crystal  space group  system  functional  electronic DOS in a window of about ±0.2 eV centered on the Fermi energy [states/eV per atom]
Al₅Cu₂AgNi₂  C2/m  +2.4% biaxial strain in the (010) plane  BEEF-vdW  0.300